Formula	Symmetry	Functional	Remark	ΔHf [eV atom⁻¹]
intermetallic ZrTiV3Pt	#160	HSE06 hybrid DFT	-	-0.4
LiBa4Ta3O12 (lithium barium tantalum oxide)	#229	AM05	doubtful: it includes the strain energy of another functional's geometry	-2.9
intermetallic LuCoAl4	#63	PET-OMat-S (machine-learned potential)	-	-0.5
Ta2NbWCo8	P-4m2	MS2	doubtful: it includes the strain energy of another functional's geometry	-0.1